Calculated properties

Task: estimate the r2SCAN+rVV10 shifted to the HSE06 gap result for Bi₃InBa₃ [Cmce].
Answer: refractive index for 589 nm light polarised parallel to the a-axis 3.79, real part of the refractive index for E ∥ b at 589 nm 3.77 and index of refraction along c at a wavelength of 589 nm 3.83

Task: estimate the DFT (r2SCAN) result for Sc3Co2Ga4 [C2/m].
Answer: magnetic moment per atom 0.00 μB per atom